Simulation summary

Within PET-MAD-S 1.6 (machine-learned potential), Si6 Ta1 Ti1 W1 (space group Fmm2) is found to have a formation energy of -0.36 eV per atom.
Au1 Ni2 Pb1 (space group P4/mmm) was studied in rSCAN, where its volume equals 15.3 Å³ per atom.